Simulation summary

With PET-MAD-S 1.6 (machine-learned potential), we obtain for orthorhombic La4Cu3Ge (Pmm2) (+2.4% biaxial strain parallel to (001)) a lowest q = 0 optical phonon frequency ν_opt (minus sign if imaginary) of 43.06 1/cm.
With HSE06 hybrid DFT, we obtain for tetragonal TiPd2Sb (P4/mmm) a lowest q = 0 optical phonon frequency ν_opt (minus sign if imaginary) of 53.93 1/cm.
Calculations on trigonal Sb3GaN4 (P3m1) with GGA-PBEsol yield a lowest q = 0 optical phonon frequency ν_opt (minus sign if imaginary) of 53.32 1/cm.
Calculations on BaZnGa2Al (I-4m2) (+2% uniaxial strain along [001], other dimensions held) with PET-MAD-S 1.6 (machine-learned potential) yield a lowest q = 0 optical phonon frequency ν_opt (minus sign if imaginary) of 63.89 1/cm.
With PET-MAD-S 1.6+D3(BJ) (machine-learned potential), we obtain for InGaI6 (C2) a lowest q = 0 optical phonon frequency ν_opt (minus sign if imaginary) of 44.76 1/cm.
Calculations on cubic Ba3AlO (Pm-3m) with GGA-PBEsol yield a lowest q = 0 optical phonon frequency ν_opt (minus sign if imaginary) of 28.92 1/cm.
With EAM (force field), we obtain for monoclinic Ni8AgAu (P2/m) a lowest q = 0 optical phonon frequency ν_opt (minus sign if imaginary) of 47.61 1/cm.
Calculations on Cd2GeSiAs4 (I-42m) with PET-MAD-S 1.6 (machine-learned potential) yield a lowest q = 0 optical phonon frequency ν_opt (minus sign if imaginary) of 60.72 1/cm.